Computed values

r2SCAN+rVV10 predicts that an F atom (in F2N; bonded to N; one of 2 alike) of reacted NF3 (split into CH3F2N (with CH3 from the slab, with no bond to the surface) and F (on Si)) on trimethylsilylated α-cristobalite SiO$_{2}$(101) (2.4 OSiMe3/nm², 2.4 OH/nm²) (surface coverage 0.61 nm⁻²) (remark: one of several forms of this termination; other products may be lower) has a r(F-N) of 1.42 Å and a height along the surface normal, measured from the adsorbate-free slab's topmost heavy atom of 0.5 Å. DFT-r2SCAN gives an H atom (neighbours Zn at 1.54 Å (which has 3 O), In at 2.31 Å (6 O); nearest O at 2.47 and 2.55 Å) at an O vacancy holding one H (charge 0; as H on metal; the missing O was bonded to 2 In and 1 Zn; nearest metals In at 1.8 Å, In at 1.9 Å, Zn at 2.2 Å, Zn at 2.5 Å and In at 3.5 Å) in amorphous InGaZnO4 of low density (5.24 g/cm³) (remark: not checked against measurements; a learned potential made the glass; this form is never the stable one in HSE06) an isotropic part of the ¹H hyperfine tensor of 10.2 MHz, a ¹H HFCC (smallest-magnitude principal component) of 9.3 MHz, a ¹H hyperfine coupling tensor principal component (intermediate in magnitude) of 9.7 MHz and a strongest principal hyperfine coupling to the hydrogen-1 nucleus of 11.5 MHz. scalar-relativistic r2SCAN gives an isolated pair of neutral Y and Tl atoms (lowest electronic state found, the interaction energy over the bare nuclei's repulsion) (remark: not checked against measurements; lacks spin-orbit coupling, which matters here) a screening function χ at an internuclear separation of 1.1 Å of 0.00436, a screening function χ at an internuclear separation of 1.2 Å of 0.00316, a screening function χ at an internuclear separation of 1.3 Å of 0.00231, a screening function χ at an internuclear separation of 1.4 Å of 0.00170, a screening function χ at an internuclear separation of 1.5 Å of 0.00126 and a screening function χ at an internuclear separation of 1.6 Å of 0.000925. ωB97M-V//ωB97X-D3(BJ) gives gaseous PH2F (name: fluorophosphine) an energy change on structural relaxation of the cation after vertical ionization of -0.64 eV.